Calculated properties

Compound; Symmetry; Case; Method; Remark; Result; experimental value
Li2AuP; P-3m1; neutral Au vacancy, under +1.2% of biaxial strain in the (0001) plane (on the ordered crystal's own axes), 72-atom cell; GGA-PBEsol; -; "mean outward shift of the defect site's first shell of neighbours -0.015 Å; largest shift of a host atom 0.243 Å"; -
(112̄0) SrAlSi surface; P6̄m2; film 10.6 angstroms in thickness; r2SCAN meta-GGA; -; "mean distance to the nearest neighbour 2.747 Å; distance between the film's outermost nuclei 9.070 Å; shortest distance between two atoms 2.408 Å"; -
rutile TiO2; P42/mnm; P substituting for O, 1 in 16; HSE06 hybrid DFT; doubtful; calculated widest gap near the Fermi level 1.643 eV; undoped TiO2 (rutile, P42/mnm): band gap 3.0 eV (bulk)
(001) Ti₃GaAl₂ surface; P2/m; film 13.9 angstroms in thickness; MACE-MPA-0 (machine-learned potential); -; surface energy 1.58 J/m²; -